formula & symmetry & functional & result \\
\hline
Ca$_{3}$Tl$_{5}$ & #63 & DFT-r2SCAN & formation energy per atom -0.4 eV atom⁻¹ \\
Ti$_{6}$Ga$_{2}$O & #225 & DFT-r2SCAN & bulk/shear modulus ratio 2.42; longitudinal speed of sound 6.39 km s⁻¹; shear-wave speed c$_{s}$ 3.30 km s⁻¹; average elastic wave velocity v$_{m}$ 3.69 km s⁻¹; T$_{D}$ 449 K; minimum lattice contribution to the thermal conductivity 1.2 W/m·K \\